Computed values

compound & system & theory & remark & result \\
\hline
vacuum-separated HfO₂ (101) slab containing 3 cation planes and constructed from the tetragonal structure (space group P42/nmc) & planes indexed using lattice constants 3.6, 3.6, 5.2 Å, after adsorption of 4 H₂O on each face of the 45 Å² cell & one-shot HSE06 on r2SCAN+rVV10 orbitals and geometries & the same calculation in r2SCAN+rVV10 missed its lab check; the bare film is only metastable; it may have no barrier to the lower form; only metastable & total-energy change on adsorption per H₂O added to the pristine slab (negative if stabilizing) -0.961 eV \\
free-standing (101) slab of polar orthorhombic (Pca21) ZrO₂ with 8 cation layers & polar axis along c, 1 NH₃ adsorbed on each surface per 37 Å² cell & PBEsol on r2SCAN+rVV10 geometries & not checked against measurements; includes the effect of the field from its faces' net charge; the bare film is only metastable; it may have no barrier to the lower form; only metastable & total-energy change on adsorption per NH₃ added to the pristine slab (negative if stabilizing) -1.362 eV \\
free-standing (101) slab of polar orthorhombic (Pca21) Hf₀.₅Zr₀.₅O₂ with 6 cation layers & polar c axis, alternating Hf/Zr planes, 1 × (F⁻ added to the positive face, O → F on the negative face) per 37 Å² surface cell & r2SCAN+rVV10 & not checked against measurements; the bare film is only metastable & energy change ΔE on adding charges to the faces of the bare film by uptake of HF and loss of H₂O (per pair, negative when favoured) -4.019 eV; ionisation potential shift relative to the clean slab (measured from the bulk valence band maximum, averaged over the two faces) 0.44 eV \\